{"compound": "SrMg5S6", "space_group": "C2/m", "method": "HSE", "mean nearest-neighbour (NN) distance of sulfur for a coordination number of 6 [angstrom]": 2.678}
{"compound": "Zr4TaN4", "space_group": "I4/m", "system": "neutral tantalum-site vacancy, supercell size: 36 atoms", "method": "HSE", "DOS within ~0.4 eV of EF [states/eV per atom]": 0.255}
{"compound": "LuPdAs", "space_group": "P31m", "system": "neutral palladium self-interstitial, supercell size: 27 atoms", "method": "GGA-PBEsol", "largest displacement magnitude among host-lattice atoms [angstrom]": 1.089}
{"compound": "MnPt4Ni4", "space_group": "I4/mmm", "method": "r²SCAN+rVV10", "DOS within ~0.4 eV of EF [states/eV per atom]": 0.960, "spin polarization near the Fermi level [%]": -42.80, "maximum spin magnetic moment on a single atom [μ_B]": 3.800}
{"compound": "SrMg2Pt", "space_group": "R3m", "system": "indium substituting for magnesium (site 2 of 2), 12.5% In substitution", "method": "HSE", "DOS within ~0.4 eV of EF [states/eV per atom]": 0.446}
{"compound": "LiAlSe2", "space_group": "Pna21", "system": "(010) surface, 8.3 Å film", "method": "HSE", "E_vac − E_CBM [eV]": 2.9}
{"compound": "GdSeO3Cl", "space_group": "Pnma", "system": "F substituting for O (2-fold site), 1 in 12", "method": "GGA-PBEsol", "calculated widest band gap in the vicinity of the Fermi level [eV]": 1.712, "calculated E_LUMO − E_HOMO [eV]": 0.721}
{"compound": "VMnNiGa", "space_group": "F-43m", "method": "LDA", "calculated bandgap energy [eV]": 0.0}
{"compound": "CsAlTe2", "space_group": "C2", "system": "antimony substituting for tellurium (4-fold site), 1 of 16 replaced", "method": "GGA-PBEsol", "calculated widest band gap in the vicinity of the Fermi level [eV]": 1.340, "calculated E_LUMO − E_HOMO [eV]": 0.448}
{"compound": "(010)-oriented NbVO5 surface", "space_group": "P2_1/m", "system": "thickness t = 5.5 Å", "method": "HSE", "average distance from each atom to its closest neighbor [angstrom]": 1.721, "distance between the top and bottom atomic planes of the slab [angstrom]": 5.413, "minimum distance between any two atoms [angstrom]": 1.553}
{"compound": "Cs2MnBr6", "space_group": "Fm-3m", "method": "PBEsol+U", "calculated bandgap energy [eV]": 0.2}
{"compound": "Ta7Ir6", "space_group": "R-3m", "system": "tungsten substituting for tantalum (15-fold site), 1 of 28 replaced", "method": "r²SCAN+SOC", "remark": "doubtful: it includes the strain energy of another functional's geometry", "substitution energy [eV]": 1.1}
{"compound": "CaMg8Rh4", "space_group": "C2/m", "system": "neutral magnesium antisite on the rhodium site, supercell size: 26 atoms", "method": "HSE", "DOS within ~0.4 eV of EF [states/eV per atom]": 0.334}
{"compound": "In2Sn2O7", "space_group": "C2/m", "method": "GGA-PBEsol", "mh* (harmonic average over directions) [mₑ]": 2.244}
{"compound": "Hf2TaSSe5", "system": "2D sheet", "method": "GGA-PBEsol", "remark": "doubtful", "vacuum work function [eV]": 4.9}
{"compound": "Zr4ZnGa", "space_group": "I422", "system": "neutral zinc self-interstitial, supercell size: 24 atoms", "method": "r²SCAN", "DOS within ~0.4 eV of EF [states/eV per atom]": 0.832}
{"compound": "Ni4Zn3Ge", "space_group": "I4/mmm", "method": "LDA", "DOS within ~0.2 eV of EF [states/eV per atom]": 0.551}
{"compound": "A15 Mo3Ge", "space_group": "Pm-3n", "system": "Re substituting for Ge, 1 in 8", "method": "PET-MAD-S 1.6 (machine-learned potential)", "substitution energy [eV]": 0.8}
{"compound": "(001)-oriented LaNiAu2 surface", "space_group": "Cmcm", "system": "thickness t = 11.2 Å", "method": "r²SCAN", "surface energy per unit area [J/m^2]": 1.2}
{"compound": "Ni3Cu", "space_group": "R-3m", "system": "(11-20) surface, 3.7 Å film", "method": "GGA-PBEsol", "average distance from each atom to its closest neighbor [angstrom]": 2.341, "distance between the top and bottom atomic planes of the slab [angstrom]": 2.443, "minimum distance between any two atoms [angstrom]": 2.253}
{"compound": "RuZnSn4", "space_group": "I4/mcm", "system": "neutral zinc-site vacancy, supercell size: 24 atoms, reference: pure elements", "method": "r²SCAN+SOC", "remark": "doubtful: it includes the strain energy of another functional's geometry", "E_form [eV]": -0.1}
{"compound": "SnSi3C2Ge2", "space_group": "P3m1", "system": "neutral silicon-site vacancy (site 6 of 6), supercell size: 48 atoms, reference: pure elements", "method": "GGA-PBEsol", "E_form [eV]": 1.4}
{"compound": "(11-20)-oriented HgZn4Se2Te3 surface", "space_group": "R3m", "system": "thickness t = 6.3 Å", "method": "r²SCAN", "surface energy per unit area [J/m^2]": 0.3}
{"compound": "BiSeI (bismuth selenoiodide)", "space_group": "P2_1/m", "system": "2D sheet, thickness of 3 layers", "method": "rVV10", "cleavage energy Ecl [J/m^2]": 0.3}
{"compound": "WGe2", "space_group": "I4/mmm", "system": "(101) surface, 9.2 Å film", "method": "GGA-PBEsol", "calculated bandgap energy [eV]": 0.0}
{"compound": "IrSnSe4", "space_group": "C2/m", "system": "sheet, 2 layers", "method": "r²SCAN+D3(BJ)", "cleavage energy Ecl [J/m^2]": 0.4}
{"compound": "(11-20)-oriented Pd2AsTe surface", "space_group": "P-6m2", "system": "thickness t = 4.0 Å", "method": "GGA-PBEsol", "calculated bandgap energy [eV]": 0.0}
{"compound": "(10-10)-oriented CuIn6Sb2 surface", "space_group": "P-62m", "system": "thickness t = 20.4 Å", "method": "r²SCAN", "calculated bandgap energy [eV]": 0.0}
{"compound": "TlHBr2", "system": "(100) film, about 7 Å thick (on the ordered crystal's own axes), with Cl for the outermost Br", "method": "HSE", "calculated smallest direct gap [eV]": 3.721}
{"compound": "AgAlSe2O8", "space_group": "C2/m", "system": "indium substituting for aluminum, 1 of 4 replaced", "method": "DD-RSH-CAM", "calculated widest band gap in the vicinity of the Fermi level [eV]": 6.088, "calculated E_LUMO − E_HOMO [eV]": 6.088}
{"compound": "Sc4HfRu", "space_group": "P4/mmm", "method": "GAM", "DOS within ~0.4 eV of EF [states/eV per atom]": 1.067}
{"compound": "(100)-oriented KPdH surface", "space_group": "Cmcm", "system": "thickness t = 10.9 Å", "method": "LDA", "calculated smallest direct gap [eV]": 0.667}